First-principles data

BaPdZn₂Si (I4mm, No. 107) by PET-OMat-S (machine-learned potential) → bulk modulus 62 GPa
MgCu₂GeSeTe₃ (Cm, No. 8) by DFT-PBEsol → bulk modulus 54 GPa
Al6P5As (P3m1) by PET-OMAD-S+D3(BJ) (machine-learned potential) → bulk modulus 85 GPa
RbGaBrCl2 (P1) by PET-OMat-S (machine-learned potential) → bulk modulus 5 GPa
Cd₃SeSTe (C222₁, No. 20) by Stillinger-Weber (force field) → bulk modulus 50 GPa
Zr₄Nb₃ (I4/mmm, No. 139) by DFT-PBEsol → bulk modulus 121 GPa
AsP3Te6 (Cm) by PET-MAD-S 1.6+D3(BJ) (machine-learned potential) → bulk modulus 23 GPa
Ti₂TaN₃ (Immm, No. 71) by PET-OMat-S (machine-learned potential) → bulk modulus 277 GPa
Ca₂Ga₂Al₂Se₃S₅ (P1, No. 1) by DFT-PBEsol → bulk modulus 46 GPa
IrCuAl₆ (P4/mmm, No. 123) by DFT-PBEsol → bulk modulus 132 GPa
Mg₃Y₄Al (P4/mmm, No. 123) by DFT-PBEsol → bulk modulus 49 GPa
Ag₂ScBO₄ (I4̄, No. 82) by SevenNet-0 (machine-learned potential) → bulk modulus 126 GPa
CdZnSi2P4 (I-4) by DFT-PBEsol → bulk modulus 87 GPa
Ga₅P₂As₃ (I4̄m2, No. 119) by DFT-PBEsol → bulk modulus 76 GPa
Sc₄NiIr₃ (I4/mmm, No. 139) by PET-OMat-S (machine-learned potential) → bulk modulus 145 GPa
Cs₂Ga₂SeTe₃ (C2, No. 5) by DFT-PBEsol → bulk modulus 20 GPa
Co3AlGa2 (P-3m1) by PET-OMAD-S (machine-learned potential) → bulk modulus 182 GPa
TaTiSi (P6̄2m, No. 189) by PET-OMat-S (machine-learned potential) → bulk modulus 173 GPa
Sn₂PtSe₆ (P3̄1m, No. 162) by rVV10 → bulk modulus 35 GPa
TiCuAl₂ (I4̄m2, No. 119) by PET-OMat-S (machine-learned potential) → bulk modulus 102 GPa
Ba₄RhAsBr₂ (P2/m, No. 10) by PET-MAD-S 1.6 (machine-learned potential) → bulk modulus 28 GPa
Zn₃CdP₈ (P1, No. 1) by DFT-PBEsol → bulk modulus 73 GPa
KInSe (Cmcm, No. 63) by PET-OMat-S (machine-learned potential) → bulk modulus 24 GPa
YIr₂Al₃ (P6/mmm, No. 191) by DFT-PBEsol → bulk modulus 154 GPa